formula  symmetry  system  theory  remark  result  measured
CaIn2PbIBr5  P1  -  r2SCAN  -  direction-averaged optical dielectric constant 4.131; long-wavelength refractive index n_∞ averaged over polarisation directions 2.032  -
ordered Al0.25In0.75P  #215  -3% strain along [111], no Poisson relaxation  PBEsol  doubtful  direction-averaged optical dielectric constant 10.11; long-wavelength refractive index n_∞ averaged over polarisation directions 3.179  -
alpha-zinc pyrovanadate  #15  shear strain of +1.5% between the [010] and [100] directions  r2SCAN+D3(BJ)  -  direction-averaged optical dielectric constant 4.149; long-wavelength refractive index n_∞ averaged over polarisation directions 2.037  -
K2CdFCl3  #71  -  PBEsol  -  direction-averaged optical dielectric constant 2.738; long-wavelength refractive index n_∞ averaged over polarisation directions 1.655  -
Rb2SeCl4Br2  #139  -  PBEsol  -  direction-averaged optical dielectric constant 3.951; long-wavelength refractive index n_∞ averaged over polarisation directions 1.988; birefringence (n_e − n_o) 0.139  -
Rb2LiAlH6  #164  -  PBEsol  -  direction-averaged optical dielectric constant 3.290; long-wavelength refractive index n_∞ averaged over polarisation directions 1.814; birefringence (n_e − n_o) 0.042  -
AgAuAl2S4  #82  -  N12  -  direction-averaged optical dielectric constant 6.091; long-wavelength refractive index n_∞ averaged over polarisation directions 2.468  -
Cs2RbRhCl6  #225  shear strain of +4.5% between the [110] and [001] directions  r2SCAN  -  direction-averaged optical dielectric constant 2.917; long-wavelength refractive index n_∞ averaged over polarisation directions 1.708  -
RhF3 (rhodium trifluoride)  #167  -  LDA  doubtful  direction-averaged optical dielectric constant 8.925; long-wavelength refractive index n_∞ averaged over polarisation directions 2.987  -
ZnSiPSb  Cc  -1.5% biaxial strain in the (001) plane  r2SCAN  doubtful  direction-averaged optical dielectric constant 12.25; long-wavelength refractive index n_∞ averaged over polarisation directions 3.500  -
ordered MgGe0.5Si0.5N2  #82  -  AK13  -  direction-averaged optical dielectric constant 4.147; long-wavelength refractive index n_∞ averaged over polarisation directions 2.036; birefringence (n_e − n_o) 0.080  -
KRbLaYTeS3  Pm  -  r2SCAN  -  direction-averaged optical dielectric constant 4.728; long-wavelength refractive index n_∞ averaged over polarisation directions 2.175  -
ordered Sr0.5Ca0.5O  #123  -  r2SCAN  -  direction-averaged optical dielectric constant 3.530; long-wavelength refractive index n_∞ averaged over polarisation directions 1.879; birefringence (n_e − n_o) 0.001  -
AlAsO4 (aluminum arsenate)  #141  -  LDA  -  direction-averaged optical dielectric constant 3.735; long-wavelength refractive index n_∞ averaged over polarisation directions 1.933; birefringence (n_e − n_o) 0.188  AlAsO4 (trigonal, P3121): refractive index 1.596 (at 589.6 nm)
Mg3Zr2TiN6  #12  -  PBEsol  -  direction-averaged optical dielectric constant 9.770; long-wavelength refractive index n_∞ averaged over polarisation directions 3.126  -
BiSb3O8  #5  +2% biaxial strain parallel to (001)  r2SCAN+D4  -  direction-averaged optical dielectric constant 4.909; long-wavelength refractive index n_∞ averaged over polarisation directions 2.216  -
AgAlSeS  #9  -  r2SCAN  -  direction-averaged optical dielectric constant 5.682; long-wavelength refractive index n_∞ averaged over polarisation directions 2.384  -
K3AgAu2Cl6  C2/m  -  r2SCAN  -  direction-averaged optical dielectric constant 2.340; long-wavelength refractive index n_∞ averaged over polarisation directions 1.530  -
CuMg2AlS4  #121  -  PBEsol  -  direction-averaged optical dielectric constant 5.384; long-wavelength refractive index n_∞ averaged over polarisation directions 2.320; birefringence (n_e − n_o) -0.082  -
Ba2AlInO5  #42  -  PBEsol  -  direction-averaged optical dielectric constant 4.353; long-wavelength refractive index n_∞ averaged over polarisation directions 2.086  -
Li2LuO6Br  #148  under 8 GPa pressure  AK13  -  direction-averaged optical dielectric constant 3.718; long-wavelength refractive index n_∞ averaged over polarisation directions 1.928; birefringence (n_e − n_o) 0.051  -
Ra2AsI  #166  -1% uniaxial deformation along [11-20]  PBEsol  doubtful  direction-averaged optical dielectric constant 6.351; long-wavelength refractive index n_∞ averaged over polarisation directions 2.520  -
ordered CaCu2Se1.5S0.5  #8  -  PBEsol  doubtful  direction-averaged optical dielectric constant 9.787; long-wavelength refractive index n_∞ averaged over polarisation directions 3.128  -
Ga2STe2  Imm2  -  LDA  -  direction-averaged optical dielectric constant 9.017; long-wavelength refractive index n_∞ averaged over polarisation directions 3.003  -